Q: What does vdW-DF-C09 give for Zr substituting for Y (7-fold site) in Y4Ir2Pd in R-3m (1 in 16) (remark: doubtful: it includes the strain energy of another functional's geometry)?
A: The substitution energy E_sub is 0.3 eV.

Q: What does rev-vdW-DF2 give for the (010) facet of Cu2CdSiSe3Te in Cm (12.3 Å thick) (remark: doubtful: it includes the strain energy of another functional's geometry)?
A: The surface energy is 0.6 J/m^2.

Task: estimate the r²SCAN result for a vanadium-on-titanium substitution in Ti3Zn3N in Fd-3m (substituted fraction x = 1/12).
Answer: substitution energy E_sub 0.7 eV

Task: estimate the PBEsol result for Ag_Zn[0] (next to 12 Zn) in HfAgZn14 in Amm2 (32-atom simulation cell, with respect to the elemental phases).
Answer: formation energy -0.2 eV

In the lab, PbTiO3 (P4mm) shows a static permittivity of 200 (ceramic, approximate).
Task: estimate the PBEsol result for tetragonal PbTiO3 in P4mm.
Answer: total (electronic + ionic) dielectric constant 78

Task: estimate the rVV10 result for Sb_Te (site 1 of 4) in ZrSeTe in Cm (substituted fraction x = 1/12).
Answer: substitution energy E_sub 1.3 eV

Task: estimate the PBEsol result for a slab model of the (10-10) surface of YbAuSb (t ≈ 8 Å, outermost Au atoms replaced with Pd) (remark: doubtful).
Answer: vacuum work function 4.5 eV

Task: estimate the PBEsol result for Ag3AuO4 in P-1 (remark: doubtful: it relaxed to a cell whose proportions differ from the given one's by over 8%).
Answer: atomic volume 15 Å3/atom

Q: What does HSE12 give for Fe substituting for Si in ZrNi2Si2 in I4/mmm (1 in 10)?
A: The DOS near EF (about ±0.4 eV) is 0.254 states/eV per atom, the spin polarization near the Fermi level is -3.67 %, the total magnetic moment per cell is 9.38 μ_B and the maximum local spin moment is 3.377 μ_B.

Task: estimate the r2SCAN+rVV10 result for a neutral Rb vacancy (site 1 of 2) in Rb2Mo3As3 in P-6m2 (32-atom cell).
Answer: DOS near EF (about ±0.4 eV) 0.573 states/eV per atom

Q: What does HSE06 give for Sc substituting for Zr in Zr4RhCo in I422 (1 in 16)?
A: The substitution energy E_sub is -0.1 eV.

Q: What does PBEsol give for IrCo2Cu2Al5 in C2/m (remark: without LO-TO splitting)?
A: The highest Γ-point phonon frequency is 392 1/cm.

Q: What does PBEsol give for SnHgS2 in P-1?
A: The lowest optical phonon frequency at Γ (imaginary shown as negative) is 27.25 1/cm.

Q: What does optPBE-vdW give for CaCo2Sb2 in I4/mmm?
A: The DOS near EF (about ±0.2 eV) is 0.570 states/eV per atom, the spin polarization near the Fermi level is 6.58 % and the maximum local spin moment is 0.710 μ_B.

Q: What does r²SCAN give for TiGe2 in P6222?
A: The DOS near EF (about ±0.4 eV) is 0.421 states/eV per atom.

Q: What does r2SCAN+SOC give for Zn substituting for In (site 3 of 7) in In7N3P3As in Cm (1 in 14) (remark: doubtful: it includes the strain energy of another functional's geometry)?
A: The substitution energy E_sub is 0.4 eV.

Task: estimate the PBEsol result for LiNaPb2Br6 in R3.
Answer: atomic volume 31 Å3/atom

Task: estimate the GAM result for Pt2Ni2Cu2Al9 in P-3m1.
Answer: DOS near EF (about ±0.4 eV) 0.238 states/eV per atom

Task: estimate the optPBE-vdW result for a neutral In vacancy (site 1 of 2) in Ti5AuIn4 in P4/mmm (40-atom cell, from the pure elements) (remark: doubtful: it includes the strain energy of another functional's geometry).
Answer: formation energy 2.0 eV

Q: What does PBEsol give for the (001) facet of RhCo in C2/m (17.3 Å thick) (remark: doubtful)?
A: The net magnetic moment μ is 1.1 μ_B/atom.

Q: What does PBEsol+D3 give for the (11-20) facet of MgZnS2 in P3m1 (5.8 Å thick) (remark: doubtful: it includes the strain energy of another functional's geometry)?
A: The surface energy is 0.7 J/m^2.

Task: estimate the PBEsol result for Hf substituting for W in WMn4Ru in F-43m (1 in 4).
Answer: substitution energy E_sub -0.3 eV

Task: estimate the r2SCAN+rVV10 result for W_Cu in MgCu2SiS4 in Pmn21 (substituted fraction x = 1/8).
Answer: total magnetic moment per cell 1 μ_B and maximum local spin moment 0.525 μ_B

Q: What does PBEsol give for V_Hf[0] (next to 1 C and 5 N) in Hf5CN4 in I4/mmm (50-atom simulation cell, with respect to the elemental phases) (remark: doubtful)?
A: The formation energy is 3.3 eV.

Task: estimate the r2SCAN-L result for V_Sc[0] in MgScNb2N4 in P2/m (32-atom simulation cell, with respect to the elemental phases) (remark: doubtful: it includes the strain energy of another functional's geometry).
Answer: formation energy 4.0 eV

Task: estimate the rev-vdW-DF2 result for the (001) facet of TaNbGe in Pnma (8.4 Å thick).
Answer: DOS near EF (about ±0.2 eV) 0.633 states/eV per atom

Task: estimate the r2SCAN+SOC result for TaAs in P63/mmc.
Answer: DOS near EF (about ±0.2 eV) 0.236 states/eV per atom and average band velocity magnitude at EF 3.240 10⁵ m/s

Q: What does r²SCAN give for the (110) facet of ScZrRuGa in P4mm (11.5 Å thick)?
A: The average nearest-neighbor distance ⟨dNN⟩ is 2.762 Å, the film thickness measured between the outermost atomic centers is 9.612 Å and the minimum distance between any two atoms is 2.586 Å.

Task: estimate the HSE06 result for the (001) facet of Ag8In in I4/mmm (4.1 Å thick).
Answer: computed bandgap 0.0 eV

Task: estimate the r2SCAN+SOC result for Hf3ZrZn2In5 in Pm.
Answer: atomic volume 20 Å3/atom

Q: What does LDA give for an atomically thin sheet of HgBr2 in P-3m1 (2-layer slab)?
A: The electron affinity (EA) is 5.3 eV.

Q: What does BEEF-vdW give for Pb_Hf (3-fold site) in Sc2Hf3N4 in P-3m1 (substituted fraction x = 1/12)?
A: The DOS near EF (about ±0.4 eV) is 0.296 states/eV per atom.